Calculated properties

When Ge2Pb2Si (Cm, No. 8) (-2% uniaxial strain along [100]) is calculated with PBEsol (remark: doubtful: the average over energy may be far from the value at the Fermi level itself, and can even change the other way), the electronic density of states near the Fermi level (within about 0.2 eV) is 0.166 states/eV per atom.
When Mo2Nb3W3 (Cmm2, No. 35) is calculated with PBEsol, the electronic density of states near the Fermi level (within about 0.2 eV) is 0.571 states/eV per atom.
When Co2Cu7 (P-31m, No. 162) is calculated with PBEsol+SOC, the electronic density of states near the Fermi level (within about 0.2 eV) is 0.561 states/eV per atom, the largest on-site spin moment is 1.509 Bohr magnetons and the largest magnitude of the atomic orbital moment μ_L is 0.088 Bohr magnetons.
We ran PBEsol on Nb3Ru (Cmcm) and found that its electronic density of states near the Fermi level (within about 0.2 eV) is 0.608 states/eV per atom.
When MoNb2V3 (R-3m, No. 166) (on the lattice of Nb2Cr3Mo) is calculated with r²SCAN, the electronic density of states near the Fermi level (within about 0.2 eV) is 0.650 states/eV per atom.
We ran PBEsol on Al5Cu3Pt2 (P4/mmm, No. 123) (+1.2% uniaxial strain along [110]) and found that its electronic density of states near the Fermi level (within about 0.2 eV) is 0.280 states/eV per atom, its energy relative to the unstrained structure is 0.428 meV per atom and its stress along the uniaxial loading direction (positive for tension) is 1.204 GPa.
We ran rVV10 on MnSe3V (P21/m, No. 11) (+1.5% biaxial strain in the (001) plane) and found that its electronic density of states near the Fermi level (within about 0.2 eV) is 0.552 states/eV per atom, its largest on-site spin moment is 3.084 Bohr magnetons, its energy relative to the unstrained structure is 1.880 meV per atom and its half-trace of the in-plane stress tensor (compression negative) is 1.036 GPa.
When La3C2 (R-3m) (at 5 GPa) is calculated with SG4, the electronic density of states near the Fermi level (within about 0.2 eV) is 0.638 states/eV per atom.
We ran r2SCAN+rVV10 on Bi2GeSe2Te2 (R-3m, No. 166) (at 2 GPa) and found that its electronic density of states near the Fermi level (within about 0.2 eV) is 0.427 states/eV per atom.
We ran vdW-DF-cx on Ag2Al6MoNi (Amm2, No. 38) (at 9 GPa) and found that its electronic density of states near the Fermi level (within about 0.2 eV) is 0.309 states/eV per atom.
When CaPtGe2 (R-3m) is calculated with LDA, the electronic density of states near the Fermi level (within about 0.2 eV) is 0.311 states/eV per atom and the mean carrier speed at the Fermi energy is 7.316 10⁵ m/s.
When GeRu (C2/m, No. 12) (+2% uniaxial strain along [001]) is calculated with PBEsol, the electronic density of states near the Fermi level (within about 0.2 eV) is 0.786 states/eV per atom.
When Ta3Ti2W3 (Immm, No. 71) (+1.6% uniaxial strain along [001], other dimensions held) is calculated with vdW-DF-cx, the electronic density of states near the Fermi level (within about 0.2 eV) is 1.077 states/eV per atom.
When Au6LaSi2 (P4/mmm, No. 123) is calculated with r²SCAN, the electronic density of states near the Fermi level (within about 0.2 eV) is 0.367 states/eV per atom.
When CPbV3 (Cmcm, No. 63) (at 8 GPa) is calculated with r²SCAN, the electronic density of states near the Fermi level (within about 0.2 eV) is 0.598 states/eV per atom.
When Ge4SSeTe2 (I-42m, No. 121) is calculated with PBEsol, the electronic density of states near the Fermi level (within about 0.2 eV) is 0.412 states/eV per atom.
When Ag3Al6Cu (P3m1, No. 156) is calculated with PBEsol, the electronic density of states near the Fermi level (within about 0.2 eV) is 0.297 states/eV per atom.
We ran N12 on Co5Ru2 (C2/m, No. 12) and found that its electronic density of states near the Fermi level (within about 0.2 eV) is 1.547 states/eV per atom, its spin polarization around the Fermi energy is -10.32 % and its largest on-site spin moment is 0.795 Bohr magnetons.
When Ir3Si4 (C2/m, No. 12) is calculated with PBEsol, the electronic density of states near the Fermi level (within about 0.2 eV) is 0.386 states/eV per atom.
We ran r²SCAN on GdIn3Pd2 (P6/mmm, No. 191) and found that its electronic density of states near the Fermi level (within about 0.2 eV) is 0.421 states/eV per atom, its spin polarization around the Fermi energy is -9.74 % and its largest on-site spin moment is 6.867 Bohr magnetons.
When Cr2Ni2PdPt (P4/mmm, No. 123) is calculated with SCAN (remark: not the ground state; doubtful), the electronic density of states near the Fermi level (within about 0.2 eV) is 0.990 states/eV per atom.
We ran r²SCAN on InIr2Mo (P4/mmm, No. 123) (on the lattice of MgMoIr2) and found that its electronic density of states near the Fermi level (within about 0.2 eV) is 0.431 states/eV per atom and its mean carrier speed at the Fermi energy is 6.643 10⁵ m/s.
When TaSi2 (C2/m) is calculated with OFR2, the electronic density of states near the Fermi level (within about 0.2 eV) is 0.559 states/eV per atom.
When Cu3Rh (P63/mmc) is calculated with r²SCAN, the electronic density of states near the Fermi level (within about 0.2 eV) is 0.766 states/eV per atom.
We ran vdW-DF2 on Fe7Pt (I4/mmm, No. 139) and found that its electronic density of states near the Fermi level (within about 0.2 eV) is 0.692 states/eV per atom, its spin polarization around the Fermi energy is -35.61 % and its largest on-site spin moment is 2.685 Bohr magnetons.
When GePbS3 (P-31m, No. 162) is calculated with HSE06 (remark: doubtful), the electronic density of states near the Fermi level (within about 0.2 eV) is 0.392 states/eV per atom.
When BiGa2Sr2 (Cmmm, No. 65) is calculated with PBEsol, the electronic density of states near the Fermi level (within about 0.2 eV) is 0.584 states/eV per atom, the polycrystalline shear modulus in the Voigt-Reuss-Hill approximation is 19.84 GPa, the Young's modulus (Voigt–Reuss–Hill average) is 50.78 GPa, the ν_VRH is 0.280, the polycrystalline longitudinal sound velocity is 3.257 km s⁻¹ and the v_t (polycrystal) is 1.801 km s⁻¹.
When Ag2CeN2 (P-3m1, No. 164) (-1.2% biaxial strain in the (0001) plane) is calculated with optB88-vdW, the electronic density of states near the Fermi level (within about 0.2 eV) is 0.235 states/eV per atom.
We ran r²SCAN on CuIrNi (Imma, No. 74) (at 4.5 GPa) and found that its electronic density of states near the Fermi level (within about 0.2 eV) is 0.889 states/eV per atom, its spin polarization around the Fermi energy is -45.64 % and its largest on-site spin moment is 0.832 Bohr magnetons.
When C2HfTi5 (Pm, No. 6) is calculated with r²SCAN, the electronic density of states near the Fermi level (within about 0.2 eV) is 0.826 states/eV per atom.
We ran PBEsol on As4La5Sb (I4/mmm, No. 139) (+0.75% biaxial strain in the (001) plane) and found that its electronic density of states near the Fermi level (within about 0.2 eV) is 0.100 states/eV per atom, its energy relative to the unstrained structure is 1.735 meV per atom and its half-trace of the in-plane stress tensor (compression negative) is 1.270 GPa.
We ran r²SCAN on Cr3Au5 (Cmmm) (at 6 GPa) (remark: not the ground state) and found that its electronic density of states near the Fermi level (within about 0.2 eV) is 0.479 states/eV per atom, its spin polarization around the Fermi energy is 33.31 % and its largest on-site spin moment is 3.946 Bohr magnetons.